First-principles data

PBE run on Y2GeTe [#141] finished: crystallographic density Dx = 5.67 g/cm3, formation energy ΔEcp relative to the most competing phases = 39 meV/atom, cohesive energy Ec = 4.81 eV atom⁻¹, DOS(EF) = 0.16 per eV per atom
r2SCAN run on CdRhH [#123] finished: crystallographic density Dx = 9.74 g/cm3, cohesive energy Ec = 3.04 eV atom⁻¹, DOS(EF) = 0.31 per eV per atom
rev-vdW-DF2 run on lutetium oxychloride (LuOCl) [#129] finished: crystallographic density Dx = 7.84 g/cm3, formation energy ΔEcp relative to the most competing phases = 54 meV/atom
r²SCAN+rVV10 run on Nb3K3Si2O13 [#189] finished: crystallographic density Dx = 3.96 g/cm3, formation energy ΔEcp relative to the most competing phases = 10 meV/atom, cohesive energy Ec = 6.22 eV atom⁻¹
r2SCAN run on Al2Ni2O5 [#12] finished: crystallographic density Dx = 4.98 g/cm3, formation energy ΔEcp relative to the most competing phases = 35 meV/atom, cohesive energy Ec = 5.74 eV atom⁻¹
PBE run on thortveitite-type magnesium pyrophosphate finished: crystallographic density Dx = 3.04 g/cm3, formation energy ΔEcp relative to the most competing phases = 8 meV/atom, cohesive energy Ec = 5.41 eV atom⁻¹; vs experiment: Mg2P2O7 (monoclinic, P21/c): density = 3.06 g/cm³
r2SCAN run on Mo3V3Si2 [#155] finished: crystallographic density Dx = 7.58 g/cm3, cohesive energy Ec = 5.54 eV atom⁻¹, DOS(EF) = 0.38 per eV per atom
r²SCAN+rVV10 run on NbBr2Cl2 [#71] finished: crystallographic density Dx = 4.03 g/cm3, formation energy ΔEcp relative to the most competing phases = -9 meV/atom, cohesive energy Ec = 3.82 eV atom⁻¹
r2SCAN run on Mn2PtBe3 [P63/mmc] finished: crystallographic density Dx = 8.06 g/cm3, cohesive energy Ec = 4.39 eV atom⁻¹, DOS(EF) = 0.065 per eV per atom
r2SCAN run on SnBeMn2Zr2 [#63] finished: crystallographic density Dx = 6.71 g/cm3, formation energy ΔEcp relative to the most competing phases = 113 meV/atom, cohesive energy Ec = 4.41 eV atom⁻¹, DOS(EF) = 0.51 per eV per atom
r2SCAN run on pentlandite nonacobalt octasulfide finished: crystallographic density Dx = 5.70 g/cm3, cohesive energy Ec = 4.32 eV atom⁻¹, DOS(EF) = 0.30 per eV per atom; vs experiment: density = 5.34 g/cm³ (pentlandite, X-ray cell), cohesive energy = 4.23 eV per atom
r²SCAN+D4 run on (H3O)Cl3·H2O [P21/m] finished: crystallographic density Dx = 1.65 g/cm3, formation energy ΔEcp relative to the most competing phases = 16 meV/atom
r2SCAN run on OsSi2P4 [Cmc21] finished: crystallographic density Dx = 5.35 g/cm3, cohesive energy Ec = 4.80 eV atom⁻¹
r²SCAN+rVV10 run on (H3O)I·H2O [#26] finished: crystallographic density Dx = 2.73 g/cm3, cohesive energy Ec = 3.20 eV atom⁻¹
PBE run on ZnNi3 [#221] finished: crystallographic density Dx = 8.75 g/cm3, formation energy ΔEcp relative to the most competing phases = 14 meV/atom, cohesive energy Ec = 3.96 eV atom⁻¹, DOS(EF) = 0.83 per eV per atom
r2SCAN run on CuPbF6 [#2] finished: crystallographic density Dx = 5.80 g/cm3, formation energy ΔEcp relative to the most competing phases = -21 meV/atom, cohesive energy Ec = 3.49 eV atom⁻¹
r2SCAN run on FeTiAs [#216] finished: crystallographic density Dx = 6.47 g/cm3, formation energy ΔEcp relative to the most competing phases = 198 meV/atom, cohesive energy Ec = 4.58 eV atom⁻¹, DOS(EF) = 0.36 per eV per atom
r²SCAN+rVV10 run on Na2GeTeO6 [#146] finished: crystallographic density Dx = 4.81 g/cm3, formation energy ΔEcp relative to the most competing phases = -45 meV/atom, cohesive energy Ec = 4.33 eV atom⁻¹
r²SCAN+rVV10 run on LuZnScTe4 [C2/m] finished: crystallographic density Dx = 6.18 g/cm3, formation energy ΔEcp relative to the most competing phases = 38 meV/atom, cohesive energy Ec = 4.11 eV atom⁻¹
r2SCAN run on Sn3PbO4 [#129] finished: crystallographic density Dx = 6.89 g/cm3, formation energy ΔEcp relative to the most competing phases = 78 meV/atom, cohesive energy Ec = 4.32 eV atom⁻¹
r2SCAN run on Hg2MgSc [#225] finished: crystallographic density Dx = 9.51 g/cm3, formation energy ΔEcp relative to the most competing phases = -77 meV/atom, cohesive energy Ec = 2.10 eV atom⁻¹, DOS(EF) = 0.32 per eV per atom
r2SCAN run on Co4Y [#139] finished: crystallographic density Dx = 7.28 g/cm3, formation energy ΔEcp relative to the most competing phases = 57 meV/atom, cohesive energy Ec = 4.66 eV atom⁻¹, DOS(EF) = 0.66 per eV per atom
r²SCAN+rVV10 run on arsenic pentafluoride (AsF5) [#87] finished: crystallographic density Dx = 3.87 g/cm3, formation energy ΔEcp relative to the most competing phases = 25 meV/atom, cohesive energy Ec = 3.47 eV atom⁻¹
r²SCAN+rVV10 run on CuLuTe2 [#10] finished: crystallographic density Dx = 7.71 g/cm3, cohesive energy Ec = 4.39 eV atom⁻¹